Calculated properties

r2SCAN meta-GGA gives Ti₃TaN₄ (Pm3̄m) a ΔH_f of -1.73 eV atom⁻¹.